{"compound": "adsorbate-free Cu(100) surface", "system": "ordered monolayer of the carboxylic acid C9H18O2 (R-COOH → RCOO* + ½ H2, R = octyl), 3.94 molecules per nm², 1 per cell", "method": "rev-vdW-DF2", "remark": "not checked against measurements", "energy of reaction per attached molecule starting from the unfunctionalised substrate and the gas (negative if downhill) [eV]": -1.52, "energy change per unit area on reaction of the gas with the uncoated surface (negative if energy is released) [eV/nm²]": -6.0, "work function of the bare surface [eV]": 4.82}
{"compound": "clean α-Al2O3(0001) surface", "system": "ordered monolayer of the alcohol C8H18O (R-OH → RO* + H*, R = octyl, H* on a surface anion), 3.41 molecules per nm², 2 per cell", "method": "rev-vdW-DF2", "remark": "not checked against measurements; protons moved, so the layer isn't quite the equation's product; a surface atom has sunk, which raises the work function, and another form may be as low", "energy of reaction per attached molecule starting from the unfunctionalised substrate and the gas (negative if downhill) [eV]": -2.28, "energy change per unit area on reaction of the gas with the uncoated surface (negative if energy is released) [eV/nm²]": -7.8}